* GaV2C (P6_3/mmc, no. 194): r2SCAN, Reuss's bound at 300 K BR (300 K, r2SCAN) 181.1 GPa